1. FeCd₁₃ [C2/m, #12]: PBEsol mean distance from the Cd site to its first shell of neighbours 3.052 Å
2. SnCd₆SeTe₆ [Cm, #8], keeping the SnGe₆SeTe₆ lattice: PBE (remark: doubtful: the result may have an error that comes from the set-up or the analysis) mean distance from the Cd site to its first shell of neighbours 3.000 Å